First-principles data

According to HSE06, tungsten in an interstitial position (W_i) in wurtzite gallium nitride [P63mc] (charge +2, spin 1, about Cs symmetry, nucleus: Ga with 4 N at 1.92 to 1.97 Å, 3.29 Å from the atom with the most spin, mean of 2 alike) (remark: the isotropic part lacks core polarization) has a Fermi contact term for ⁶⁹Ga of 16.0 MHz and an axial hyperfine coupling constant b of ⁶⁹Ga (with A∥ = a + 2b) of 1.02 MHz. At the PBEsol on HSE06 geometries level, gallium-site rhenium (ReGa) in monoclinic gallium oxide (charge +1, spin 3/2, on the Ga site with 6 O at a mean 2.00 Å, about Cs symmetry, nucleus: Ga with 6 O at 1.91 to 2.14 Å, 3.15 Å from the atom with the most spin, mean of 2 alike) (remark: the isotropic part lacks core polarization) shows a Fermi contact term for ⁶⁹Ga of 55.8 MHz and an axial hyperfine coupling constant b of ⁶⁹Ga (with A∥ = a + 2b) of 1.19 MHz.